First-principles data

crystal & symmetry & theory & permittivity at 633 nm (ε1) & permittivity at 633 nm (ε2) \\
\hline
LaNbRu2 & P4/mmm & DFT-r2SCAN & 0.52 & 27 \\
CZnZr₃ & No. 63 & DFT-r2SCAN & -1.5 & 14 \\